DFT results

Formula, Symmetry, System, Functional, Computed E_gap [eV]
orthorhombic ordered PtSi0.5Sn0.5, "Fdd2, #43", in the unit cell of Pt2GeSn, HSE06 hybrid DFT, 0.00
cubic LaPtSn, "F-43m, #216", -, r2SCAN meta-GGA, 0.00
Pt3Cu4, R3m, -2% biaxial strain in the (0001) plane, HSE12s, 0.00
rhombohedral ZnAlSbSe, "R3m, #160", -, HSE06 hybrid DFT, 0.95
monoclinic Ag3Cd2AsO6, "C2/m, #12", -, r2SCAN-L, 0.28
orthorhombic Mg5BeNiO8, "Immm, #71", -, GW (G0W0@HSE06), 4.74
monoclinic ScTaS4, "P2/m, #10", +1.6% (100) biaxial strain, HSE06+D3, 0.93
PbSi7C2, Imm2, -, optB88-vdW, 0.00